Calculated properties

DFT-r2SCAN predicts that rhombohedral K<sub>2</sub>PaU<sub>3</sub>O<sub>12</sub> (space group No. 166) has a site moments (U) of 0.30 μB.
DFT-r2SCAN gives tetragonal Ti<sub>5</sub>FeCo<sub>4</sub> (space group No. 123) a site moments (Fe) of 1.47 μB.
DFT-r2SCAN gives tetragonal Zr<sub>2</sub>Ti<sub>5</sub>Co<sub>2</sub>Ni (space group No. 127) a site moments (Zr) of 0.10 μB, a site moments (Co) of -0.49 μB and a site moments (Ni) of 0.44 μB.
r2SCAN+U predicts that orthorhombic Rb<sub>2</sub>NaCrOF<sub>5</sub> (space group No. 42) has a site moments (Cr) of 1.63 μB and a site moments (O) of -0.15 μB.
r2SCAN+rVV10 predicts that monoclinic KZnUTe<sub>3</sub> (space group No. 11) has a site moments (U) of 2.75 μB.
DFT-r2SCAN predicts that orthorhombic CrIr<sub>5</sub> (space group No. 65) has a site moments (Cr) of 2.27 μB.
r2SCAN+U predicts that tetragonal Ce<sub>4</sub>WO<sub>10</sub> (space group No. 87) has a site moments (Ce) of 0.04 μB and a site moments (W) of 1.14 μB.
r2SCAN+U predicts that monoclinic CsRb<sub>2</sub>PuF<sub>6</sub> (space group No. 14) has a site moments (Pu) of 4.37 μB.
DFT-r2SCAN predicts that Ni8PtGe2 (space group Immm) has a site moments (Pt) of 0.08 μB.
DFT-r2SCAN predicts that hexagonal SrHfCu<sub>4</sub>Al<sub>2</sub> (space group No. 187) has a site moments (Sr) of 0.05 μB and a site moments (Hf) of 0.03 μB.
DFT-r2SCAN gives Y5Pd2In (space group I4/mcm) a site moments (In) of 0.04 μB.
r2SCAN+rVV10 predicts that triclinic C<sub>10</sub>H<sub>12</sub>Cl<sub>4</sub>CoN<sub>2</sub> (space group No. 2) has a site moments (Co) of 2.49 μB.
r2SCAN+rVV10 predicts that orthorhombic TlAuPuSe<sub>3</sub> (space group No. 63) has a site moments (Au) of -0.08 μB and a site moments (Pu) of 4.31 μB.
DFT-r2SCAN gives tetragonal Sc<sub>2</sub>TaFe (space group No. 99) a site moments (Ta) of -0.21 μB and a site moments (Fe) of 1.78 μB.
DFT-r2SCAN gives tetragonal CrMn<sub>2</sub>Rh (space group No. 123) a site moments (Cr) of -3.23 μB, a site moments (Mn) of 3.76 μB and a site moments (Rh) of 0.63 μB.
r2SCAN+U predicts that trigonal Cs<sub>3</sub>Li<sub>2</sub>PuCl<sub>9</sub> (space group No. 164) has a site moments (Pu) of 3.86 μB.